Simulation summary

Within r2SCAN+rVV10, Pb2YUS6 (space group R3, No. 146) is found to have a Pb 6s electron count per atom (filled states) of 1.9, an occupied Pb 6s band center relative to the valence band maximum of -6.51 eV, a Pb 6p electron count per atom (filled states) of 1.4, an Y 4d electron count per atom (filled states) of 1.7, a U 6d electron count per atom (filled states) of 2.6 and a U 5f electron count per atom (filled states) of 2.8.
Within r2SCAN, Ca2Rh2B (space group C2/c, No. 15) is found to have an average volume per atom of 18.2 Å^3/atom.
Tl3U2VS6 (space group C2/m, No. 12) was studied in r2SCAN, where its E_above_hull equals 45 meV per atom, its E_coh equals 4.54 eV/atom, its theoretical density equals 7.24 g/cm^3 and its E_form (SOC) equals -1.197 eV/atom.
ScHBrCl (space group P63mc, No. 186) was studied in r2SCAN+rVV10, where its occupied Cl 3p band center relative to the valence band maximum equals -3.09 eV.
RbCd(CO3)F (space group P-6c2) was studied in r2SCAN, where its electron effective mass equals 0.57 m_e.
Rb2PtSb2 (space group Cmcm, No. 63) was studied in r2SCAN+rVV10, where its Sb 5p electron count per atom (filled states) equals 3.8 and its occupied Sb 5p band center relative to the valence band maximum equals -2.09 eV.
Within r2SCAN, Mg14MnZn (space group P-6m2) is found to have a worst-axis resistivity scaling figure of merit ρ0 × λ of 16.6 ×10⁻¹⁶ Ω m² and a transport spin polarisation of 20 %.
Within r2SCAN, Rb2AgPu3O12 (space group R-3m) is found to have an electron effective mass mn* (density of states) of 3.5 m_e, a Nc at 300 K of 1.6e+20 per cm³, an energy separation to the next conduction band of the same spin of 0.18 eV, an energy separation to the opposite-spin conduction band minimum of 0.03 eV, a hole effective mass of 14 m_e and a hole DOS effective mass of 15 m_e.
MnRh6Pd (space group P4/mmm, No. 123) was studied in r2SCAN, where its net magnetic moment μ equals 0.00 μ_B/atom.
LaCdAsO (space group P4/nmm, No. 129) was studied in r2SCAN, where its energy offset between the first and second valence bands equals 0.00 eV.
Within r2SCAN, Li2LaNpO2Se2 (space group P4mm) is found to have a La 5d electron count per atom (filled states) of 1.2, an occupied La 5d band center relative to the valence band maximum of -4.73 eV, a La 4f electron count per atom (filled states) of 0.2, an occupied La 4f band center relative to the valence band maximum of -3.89 eV, a Np 6d electron count per atom (filled states) of 1.3 and an occupied Np 6d band center relative to the valence band maximum of -4.60 eV.
Within r2SCAN+U, francisite-type ErCu3O2(SeO3)2Cl is found to have an energy separation between the spin-up and spin-down valence band maxima of 0.17 eV and an E_CBM(opposite spin) − E_CBM of 1.36 eV.
Hf6Ge2B (space group P-62m, No. 189) was studied in r2SCAN, where its volume-normalized absorption cross section of a small nanosphere in water (400–700 nm) equals 15 μm²/μm³ and its volume-normalized absorption cross section of a small nanosphere in water (700–1350 nm) equals 4.2 μm²/μm³.
Ca3Mg2Ga (space group Cmmm, No. 65) was studied in r2SCAN, where its bare plasma frequency ωpl equals 3.64 eV, its √⟨v_F²⟩ equals 4.90 ×10⁵ m/s, its product of electrical resistivity ρ and carrier mean free path λ equals 19.8 ×10⁻¹⁶ Ω m², its min. plasma freq. equals 3.55 eV, its maximum plasma frequency equals 3.76 eV and its ρλ product along the best axis equals 18.7 ×10⁻¹⁶ Ω m².
Within r2SCAN+rVV10, Cs3Eu2Cl7 (space group I4/mmm, No. 139) is found to have an average atomic basin volume of cesium from Bader analysis of 41.2 Å³, an average atomic basin volume of europium from Bader analysis of 19.3 Å³ and an average atomic basin volume of chlorine from Bader analysis of 36.6 Å³.
Within r2SCAN+U, Ca2MnWO6 (space group R3) is found to have an energy separation to the next valence band of the same spin of 0.04 eV.